At the rev-vdW-DF2 level, the band of the Si-O stretch of OH bonded to Hf and Si (one mode per cell) at the reacting site after the step (O)2HfCl2* + H2O → (O)2HfCl(OH)* + HCl (earlier: HfCl4 binds at O-H and loses Cl as HCl, then the grafted group loses Cl as HCl to another O-H) on amorphous SiO2 with a surface OH density of 4.1 nm⁻² (1.5 nm² supercell) (remark: not checked against measurements; one small patch, and a learned potential made the glass; the product may have lower forms) shows an infrared intensity per cell for polarization perpendicular to the surface of 31 km/mol.